First-principles data

thortveitite-type indium digermanate (C2/m) by PBEsol+D3(BJ) => electron band mass 0.24 m0
SbAs3S4Te2 (Cm), in the unit cell of SbGa3S4Te2 by HSE06 => electron band mass 0.74 m0